Simulation summary

Within DFT (LDA), orthorhombic Ge1 O4 Si1 in C2221 is found to have an enthalpy of mixing ΔH_mix from the P41212 end members SiO2 and GeO2 of 14.08 meV/atom.
monoclinic Ge3 O8 Si1 in C2 was studied in hybrid DFT (HSE06) (remark: doubtful: it includes the strain energy of another functional's geometry), where its enthalpy of mixing ΔH_mix from the P41212 end members SiO2 and GeO2 equals 5.518 meV/atom.